DFT results

formula, case, functional, remark, result
gaseous Ru(SiHCl2)F4, -, ωB97X-D3(BJ), "a species has a lower, rearranged form", dipole moment 2.52 D
InGaZnO₄ with an amorphous structure, "O atom (bonded to 1 In, 1 Ga and 1 Zn; 3.44 Å from the defect) at an O vacancy holding one H (charge -1; as H on metal; the missing O was bonded to 3 In; nearest metals In at 1.7 Å, In at 1.8 Å, In at 2.2 Å, Zn at 3.1 Å and In at 3.2 Å)", LAK on r2SCAN geometries, "such values missed their lab check; a learned potential made the glass; it may ionize in a larger cell; metals trap two of the electrons, and in HSE06 such forms are almost never as stable as charge +1", quadrupole coupling C_Q of ¹⁷O 4.46 MHz